Calculated properties

According to AM05, NiTa$_{7}$ (Im$\bar{3}$m, no. 229) has a DOS near E$_{F}$ (about ±0.2 eV) of 0.986 states/eV per atom.

According to DFT (PBEsol), D019 Co$_{3}$Mo (-3% strain applied along the [1$\bar{1}$00] axis) has a DOS near E$_{F}$ (about ±0.2 eV) of 0.861 states/eV per atom, a spin polarization P close to the Fermi level of 1.38 %, a maximum spin magnetic moment on a single atom of 0.308 μB, a strain energy of 13.43 meV/atom and an applied uniaxial stress (σ > 0 for tension) of -12.93 GPa.

At the HISS level, Ga$_{2}$Ni$_{2}$Sr (Fddd, no. 70) shows a DOS near E$_{F}$ (about ±0.2 eV) of 0.371 states/eV per atom and a relative energy E$_{rel}$ (reference: I4/mmm structure) of -30.55 meV/atom.

At the TPSS level, BiNb$_{2}$SbTi$_{2}$ (I4mm, no. 107) (lattice parameters set to Hf$_{2}$Ti$_{2}$BiSb values) shows a DOS near E$_{F}$ (about ±0.2 eV) of 0.895 states/eV per atom.

According to DFT (r2SCAN), Al$_{4}$CuPt$_{3}$ (Pmmm, no. 47) has a DOS near E$_{F}$ (about ±0.2 eV) of 0.264 states/eV per atom.

At the hybrid DFT (HSE06) level, Ru$_{3}$Ti$_{5}$ (P4/mmm, no. 123) (+2.4% (100) biaxial strain, out-of-plane dimension fixed) shows a DOS near E$_{F}$ (about ±0.2 eV) of 0.546 states/eV per atom.

At the DFT (r2SCAN) level, P$_{4}$SeY$_{5}$ (R$\bar{3}$m, no. 166) shows a DOS near E$_{F}$ (about ±0.2 eV) of 0.192 states/eV per atom.

According to DFT (r2SCAN), Nb$_{3}$Ru$_{5}$Ti$_{2}$ (P4/mmm, no. 123) has a DOS near E$_{F}$ (about ±0.2 eV) of 0.877 states/eV per atom.

At the rev-vdW-DF2 level, Ta2PdS6 (C2/m) (-1.5% biaxial strain in the (001) plane) shows a DOS near E$_{F}$ (about ±0.2 eV) of 0.152 states/eV per atom.

According to WC, InPt$_{6}$ (R$\bar{3}$, no. 148) has a DOS near E$_{F}$ (about ±0.2 eV) of 0.852 states/eV per atom.

According to DFT-LDA, Ge$_{2}$Mn$_{3}$Sn (P6/mmm, no. 191) has a DOS near E$_{F}$ (about ±0.2 eV) of 0.645 states/eV per atom, a spin polarization P close to the Fermi level of 14.62 %, a Voigt–Reuss–Hill shear modulus of 93.01 GPa, a Young's modulus E in the Hill approximation of 232.0 GPa, a c$_{11}$ of 281.9 GPa and a c$_{12}$ of 93.90 GPa.

According to SOGGA, ScCr2Ge2 (I4/mmm) (-1% biaxial strain in the (001) plane) has a DOS near E$_{F}$ (about ±0.2 eV) of 0.525 states/eV per atom, a maximum spin magnetic moment on a single atom of 1.858 μB, a strain energy of 2.120 meV/atom and an average in-plane stress (tensile positive) of -1.865 GPa.